DFT results

At the PBEsol level, RbKLa2Mg4O8 [I4/mmm] (remark: doubtful: the cell and its end members may not have kept one structure) shows an alloy formation enthalpy from the P4/mmm parent compounds KLaMg2O4 and RbLaMg2O4 of 2.474 meV/atom.